DFT results

PbSi5Sn2 [Cm, No. 8] | DFT-LDA (remark: doubtful: it includes the strain energy of another functional's geometry) | mixing energy relative to Sn3Si5 and Pb3Si5 in the Cm structure: 3.953 meV per atom